Calculated properties

Formula; Case; Functional; Remark; Fermi contact term for ¹H, mean over the 6 sites bonded to 1 Ga and 1 Zn [MHz]; Fermi contact term for ¹H, mean over the 9 sites bonded to 1 In and 1 Zn [MHz]; Isotropic ¹H hyperfine constant averaged over the 5 sites coordinated by 2 Zn [MHz]
amorphous InGaZnO4 of low density (5.24 g/cm³); "H that isn't a hydroxyl's at an O vacancy holding one H (charge 0; with one electron trapped on metals)"; LAK on r2SCAN geometries; "not checked against measurements; a learned potential made the glass; such forms are almost never the stable ones; some sites may ionize in a larger cell; some sites aren't minima in HSE06; some sites have a separate and much higher structure than the next lower charge's"; 19; 88; 75